Within DFT (PBEsol), CrB-type YGe (No. 63) (-1.2% uniaxial deformation along [100]) (remark: without LO-TO splitting) is found to have a highest-frequency Γ mode without LO–TO splitting of 213 1/cm.

SrAgZnSi₂ (No. 119) was studied in HSE06 hybrid DFT, where its C33 equals 144.5 GPa, its C44 equals 62.20 GPa, its Poisson's ratio νH in the Hill approximation equals 0.203, its polycrystalline longitudinal elastic wave velocity vl equals 5.147 km/s, its polycrystalline shear wave velocity equals 3.141 km/s and its Debye temperature ΘD from the average sound velocity equals 381.9 K.

Within r2SCAN meta-GGA, HfRuNiAl (No. 216) is found to have a V/N of 15 Å³/atom.

Within r2SCAN meta-GGA, NbTiWSi₆ (No. 3) is found to have a density of 6.535 g/cc, a ⟨dNN⟩ of 2.531 Å, a length of lattice vector a of 4.708 Å, a lattice parameter b of 6.501 Å, a length of lattice vector c of 4.717 Å and a conventional-cell β of 119.8 °.